{"compound": "β-Ti3Au", "space_group": "Pm-3n", "system": "(221) surface", "method": "PBEsol", "work function φ [eV]": 3.7}
{"compound": "manganese titanium oxide Mn2Ti3O8", "space_group": "Pmna, No. 53", "method": "HSE06", "calculated E_g^dir [eV]": 3.60, "density ρ [g/cm3]": 4.13, "energy relative to competing phases [meV per atom]": 45}